First-principles data

Q: What does rev-vdW-DF2 give for H2O adsorbed on the Mo(110) surface with 2.3 preadsorbed EtCp ligands per nm² (1.75 nm² cell)?
A: The d_min(O–Mo), adsorbate O to surface Mo is 2.39 Å and the length of the longest O-H bond within the adsorbed species is 1.00 Å.